Calculated properties

r2SCAN+rVV10 shifted to the HSE06 gap gives Rb4P2S6 in P21/c a threshold energy for direct absorption of 1 per micrometer of 4.29 eV, a computed absorption onset energy minus bandgap of 0.23 eV, a threshold energy for direct absorption of 10 per micrometer of 4.60 eV, a coefficient of direct absorption for 589 nm light of 0.00 per μm and a limiting efficiency of a 0.5-micrometre-thick solar cell based on the direct absorption spectrum of 0.0 %. r2SCAN shifted to the HSE06 gap predicts that ZnTiSiO5 in Cc has a threshold energy for direct absorption of 1 per micrometer of 5.02 eV, a computed absorption onset energy minus bandgap of 0.22 eV, a threshold energy for direct absorption of 10 per micrometer of 5.15 eV, a coefficient of direct absorption for 589 nm light of 0.00 per μm and a limiting efficiency of a 0.5-micrometre-thick solar cell based on the direct absorption spectrum of 0.0 %. r2SCAN shifted to the HSE06 gap+SOC gives BaPbHgO2I2 in Cm a threshold energy for direct absorption of 1 per micrometer of 3.09 eV, a computed absorption onset energy minus bandgap of 0.26 eV, a threshold energy for direct absorption of 10 per micrometer of 3.41 eV, a coefficient of direct absorption for 589 nm light of 0.00 per μm and a limiting efficiency of a 0.5-micrometre-thick solar cell based on the direct absorption spectrum of 3.2 %. r2SCAN shifted to the HSE06 gap predicts that KAsO3 in P-1 has a threshold energy for direct absorption of 1 per micrometer of 5.75 eV, a computed absorption onset energy minus bandgap of 0.38 eV, a threshold energy for direct absorption of 10 per micrometer of 6.31 eV, a coefficient of direct absorption for 589 nm light of 0.00 per μm and a limiting efficiency of a 0.5-micrometre-thick solar cell based on the direct absorption spectrum of 0.0 %. r2SCAN shifted to the HSE06 gap gives NaPbRhF6 in P4_2nm a threshold energy for direct absorption of 1 per micrometer of 4.09 eV, a computed absorption onset energy minus bandgap of 0.07 eV, a threshold energy for direct absorption of 10 per micrometer of 4.22 eV, a coefficient of direct absorption for 589 nm light of 0.00 per μm and a limiting efficiency of a 0.5-micrometre-thick solar cell based on the direct absorption spectrum of 0.0 %. r2SCAN+rVV10 shifted to the HSE06 gap predicts that C15H18N2O3 in P-1 has a threshold energy for direct absorption of 1 per micrometer of 2.96 eV, a computed absorption onset energy minus bandgap of 0.11 eV, a threshold energy for direct absorption of 10 per micrometer of 3.55 eV, a coefficient of direct absorption for 589 nm light of 0.00 per μm and a limiting efficiency of a 0.5-micrometre-thick solar cell based on the direct absorption spectrum of 4.2 %. r2SCAN shifted to the HSE06 gap predicts that InGa3O6 in Cm has a threshold energy for direct absorption of 1 per micrometer of 3.74 eV, a computed absorption onset energy minus bandgap of 0.39 eV, a threshold energy for direct absorption of 10 per micrometer of 4.77 eV, a coefficient of direct absorption for 589 nm light of 0.00 per μm and a limiting efficiency of a 0.5-micrometre-thick solar cell based on the direct absorption spectrum of 0.5 %. r2SCAN+rVV10 shifted to the HSE06 gap predicts that C20H15NS in P2_1 has a threshold energy for direct absorption of 1 per micrometer of 3.41 eV, a computed absorption onset energy minus bandgap of 0.06 eV, a threshold energy for direct absorption of 10 per micrometer of 3.41 eV, a coefficient of direct absorption for 589 nm light of 0.00 per μm and a limiting efficiency of a 0.5-micrometre-thick solar cell based on the direct absorption spectrum of 1.6 %. r2SCAN+rVV10 shifted to the HSE06 gap predicts that C14H15N3O3 in P-1 has a threshold energy for direct absorption of 1 per micrometer of 3.28 eV, a computed absorption onset energy minus bandgap of 0.17 eV, a threshold energy for direct absorption of 10 per micrometer of 3.37 eV, a coefficient of direct absorption for 589 nm light of 0.00 per μm and a limiting efficiency of a 0.5-micrometre-thick solar cell based on the direct absorption spectrum of 2.4 %. r2SCAN+rVV10 shifted to the HSE06 gap predicts that TlPrP2S7 in P2_1/c (remark: 4f levels left out) has a threshold energy for direct absorption of 1 per micrometer of 3.61 eV, a computed absorption onset energy minus bandgap of 0.24 eV, a threshold energy for direct absorption of 10 per micrometer of 3.94 eV, a coefficient of direct absorption for 589 nm light of 0.00 per μm and a limiting efficiency of a 0.5-micrometre-thick solar cell based on the direct absorption spectrum of 1.0 %. r2SCAN+rVV10 shifted to the HSE06 gap gives C10H7Br5O in P-1 a threshold energy for direct absorption of 1 per micrometer of 4.27 eV, a computed absorption onset energy minus bandgap of 0.10 eV, a threshold energy for direct absorption of 10 per micrometer of 4.33 eV, a coefficient of direct absorption for 589 nm light of 0.00 per μm and a limiting efficiency of a 0.5-micrometre-thick solar cell based on the direct absorption spectrum of 0.0 %. r2SCAN shifted to the HSE06 gap gives PbBiVO5 in C2/m a threshold energy for direct absorption of 1 per micrometer of 3.95 eV, a computed absorption onset energy minus bandgap of 0.26 eV, a threshold energy for direct absorption of 10 per micrometer of 4.42 eV, a coefficient of direct absorption for 589 nm light of 0.00 per μm and a limiting efficiency of a 0.5-micrometre-thick solar cell based on the direct absorption spectrum of 0.0 %. r2SCAN+U+rVV10 shifted to the HSE06 gap gives BeCrSnF6 in P1 a threshold energy for direct absorption of 1 per micrometer of 4.12 eV, a computed absorption onset energy minus bandgap of 0.17 eV, a threshold energy for direct absorption of 10 per micrometer of 6.35 eV, a coefficient of direct absorption for 589 nm light of 0.00 per μm and a limiting efficiency of a 0.5-micrometre-thick solar cell based on the direct absorption spectrum of 0.0 %. r2SCAN+rVV10 shifted to the HSE06 gap gives NaSr2InCl8 in P2/m a threshold energy for direct absorption of 1 per micrometer of 4.97 eV, a computed absorption onset energy minus bandgap of 0.13 eV, a threshold energy for direct absorption of 10 per micrometer of 5.40 eV, a coefficient of direct absorption for 589 nm light of 0.00 per μm and a limiting efficiency of a 0.5-micrometre-thick solar cell based on the direct absorption spectrum of 0.0 %. r2SCAN+U shifted to the HSE06 gap predicts that K3Ni2Cl7 in I4/mmm has a threshold energy for direct absorption of 1 per micrometer of 4.17 eV, a computed absorption onset energy minus bandgap of 0.32 eV, a threshold energy for direct absorption of 10 per micrometer of 4.31 eV, a coefficient of direct absorption for 589 nm light of 0.00 per μm and a limiting efficiency of a 0.5-micrometre-thick solar cell based on the direct absorption spectrum of 0.0 %. r2SCAN+rVV10 shifted to the HSE06 gap gives Cs3Rb2InBr6 in C2/m a threshold energy for direct absorption of 1 per micrometer of 4.08 eV, a computed absorption onset energy minus bandgap of 0.17 eV, a threshold energy for direct absorption of 10 per micrometer of 4.63 eV, a coefficient of direct absorption for 589 nm light of 0.00 per μm and a limiting efficiency of a 0.5-micrometre-thick solar cell based on the direct absorption spectrum of 0.0 %. r2SCAN shifted to the HSE06 gap+SOC predicts that CsPb(BF4)Br2 in P-4m2 has a threshold energy for direct absorption of 1 per micrometer of 2.88 eV, a computed absorption onset energy minus bandgap of 0.16 eV, a threshold energy for direct absorption of 10 per micrometer of 2.94 eV, a coefficient of direct absorption for 589 nm light of 0.00 per μm and a limiting efficiency of a 0.5-micrometre-thick solar cell based on the direct absorption spectrum of 5.6 %. r2SCAN shifted to the HSE06 gap predicts that Ba2TiO4 in P21/c has a threshold energy for direct absorption of 1 per micrometer of 5.93 eV, a computed absorption onset energy minus bandgap of 0.19 eV, a threshold energy for direct absorption of 10 per micrometer of 6.27 eV, a coefficient of direct absorption for 589 nm light of 0.00 per μm and a limiting efficiency of a 0.5-micrometre-thick solar cell based on the direct absorption spectrum of 0.0 %. r2SCAN shifted to the HSE06 gap predicts that Cd(HF2)2 in Fddd has a threshold energy for direct absorption of 1 per micrometer of 7.63 eV, a computed absorption onset energy minus bandgap of 0.49 eV, a threshold energy for direct absorption of 10 per micrometer of 8.15 eV, a coefficient of direct absorption for 589 nm light of 0.00 per μm and a limiting efficiency of a 0.5-micrometre-thick solar cell based on the direct absorption spectrum of 0.0 %. r2SCAN+rVV10 shifted to the HSE06 gap gives K2Ac2US6 in C2/m a threshold energy for direct absorption of 1 per micrometer of 2.99 eV, a computed absorption onset energy minus bandgap of 0.22 eV, a threshold energy for direct absorption of 10 per micrometer of 4.46 eV, a coefficient of direct absorption for 589 nm light of 0.00 per μm and a limiting efficiency of a 0.5-micrometre-thick solar cell based on the direct absorption spectrum of 3.0 %. r2SCAN shifted to the HSE06 gap+SOC gives LiAgPbBr4 in Imma a threshold energy for direct absorption of 1 per micrometer of 3.45 eV, a computed absorption onset energy minus bandgap of 0.13 eV, a threshold energy for direct absorption of 10 per micrometer of 3.60 eV, a coefficient of direct absorption for 589 nm light of 0.00 per μm and a limiting efficiency of a 0.5-micrometre-thick solar cell based on the direct absorption spectrum of 1.4 %. r2SCAN shifted to the HSE06 gap predicts that CsNa2TcO4 in I-42m has a threshold energy for direct absorption of 1 per micrometer of 2.98 eV, a computed absorption onset energy minus bandgap of 0.31 eV, a threshold energy for direct absorption of 10 per micrometer of 3.23 eV, a coefficient of direct absorption for 589 nm light of 0.00 per μm and a limiting efficiency of a 0.5-micrometre-thick solar cell based on the direct absorption spectrum of 4.2 %. r2SCAN shifted to the HSE06 gap gives GdMoO4Br in P-1 a threshold energy for direct absorption of 1 per micrometer of 3.92 eV, a computed absorption onset energy minus bandgap of 1.03 eV, a threshold energy for direct absorption of 10 per micrometer of 4.43 eV, a coefficient of direct absorption for 589 nm light of 0.00 per μm and a limiting efficiency of a 0.5-micrometre-thick solar cell based on the direct absorption spectrum of 0.5 %. r2SCAN+rVV10 shifted to the HSE06 gap predicts that C10H6N2O4 in C2/c has a threshold energy for direct absorption of 1 per micrometer of 3.43 eV, a computed absorption onset energy minus bandgap of 0.01 eV, a threshold energy for direct absorption of 10 per micrometer of 3.69 eV, a coefficient of direct absorption for 589 nm light of 0.00 per μm and a limiting efficiency of a 0.5-micrometre-thick solar cell based on the direct absorption spectrum of 1.5 %. r2SCAN shifted to the HSE06 gap gives Mg2Sc3CrS8 in R-3m a threshold energy for direct absorption of 1 per micrometer of 2.82 eV, a computed absorption onset energy minus bandgap of 0.22 eV, a threshold energy for direct absorption of 10 per micrometer of 3.19 eV, a coefficient of direct absorption for 589 nm light of 0.00 per μm and a limiting efficiency of a 0.5-micrometre-thick solar cell based on the direct absorption spectrum of 6.3 %. r2SCAN shifted to the HSE06 gap predicts that Na2Sn(C2O4)2 in C2/c has a threshold energy for direct absorption of 1 per micrometer of 4.15 eV, a computed absorption onset energy minus bandgap of 0.05 eV, a threshold energy for direct absorption of 10 per micrometer of 4.52 eV, a coefficient of direct absorption for 589 nm light of 0.00 per μm and a limiting efficiency of a 0.5-micrometre-thick solar cell based on the direct absorption spectrum of 0.0 %. r2SCAN shifted to the HSE06 gap predicts that Ac2O2(CO3) in Cmcm has a threshold energy for direct absorption of 1 per micrometer of 5.96 eV, a computed absorption onset energy minus bandgap of 0.66 eV, a threshold energy for direct absorption of 10 per micrometer of 6.56 eV, a coefficient of direct absorption for 589 nm light of 0.00 per μm and a limiting efficiency of a 0.5-micrometre-thick solar cell based on the direct absorption spectrum of 0.0 %. r2SCAN shifted to the HSE06 gap predicts that Tm5As2O10Cl in C2/m (remark: 4f levels left out) has a threshold energy for direct absorption of 1 per micrometer of 4.26 eV, a computed absorption onset energy minus bandgap of 0.14 eV, a threshold energy for direct absorption of 10 per micrometer of 4.38 eV, a coefficient of direct absorption for 589 nm light of 0.00 per μm and a limiting efficiency of a 0.5-micrometre-thick solar cell based on the direct absorption spectrum of 0.0 %. r2SCAN+rVV10 shifted to the HSE06 gap predicts that AuPCl4 in P2_1/c has a threshold energy for direct absorption of 1 per micrometer of 3.06 eV, a computed absorption onset energy minus bandgap of 0.07 eV, a threshold energy for direct absorption of 10 per micrometer of 3.12 eV, a coefficient of direct absorption for 589 nm light of 0.00 per μm and a limiting efficiency of a 0.5-micrometre-thick solar cell based on the direct absorption spectrum of 3.8 %. r2SCAN+rVV10 shifted to the HSE06 gap gives V2OF8 in P2/c a threshold energy for direct absorption of 1 per micrometer of 4.06 eV, a computed absorption onset energy minus bandgap of 0.02 eV, a threshold energy for direct absorption of 10 per micrometer of 4.20 eV, a coefficient of direct absorption for 589 nm light of 0.00 per μm and a limiting efficiency of a 0.5-micrometre-thick solar cell based on the direct absorption spectrum of 0.0 %. r2SCAN+U shifted to the HSE06 gap predicts that LiSrLa3MnO8 in Amm2 has a threshold energy for direct absorption of 1 per micrometer of 3.79 eV, a computed absorption onset energy minus bandgap of 0.19 eV, a threshold energy for direct absorption of 10 per micrometer of 4.65 eV, a coefficient of direct absorption for 589 nm light of 0.00 per μm and a limiting efficiency of a 0.5-micrometre-thick solar cell based on the direct absorption spectrum of 0.4 %. r2SCAN shifted to the HSE06 gap predicts that wurtzite AlN in P6_3mc has a threshold energy for direct absorption of 1 per micrometer of 5.67 eV, a computed absorption onset energy minus bandgap of 0.07 eV, a threshold energy for direct absorption of 10 per micrometer of 6.51 eV, a coefficient of direct absorption for 589 nm light of 0.00 per μm and a limiting efficiency of a 0.5-micrometre-thick solar cell based on the direct absorption spectrum of 0.0 %.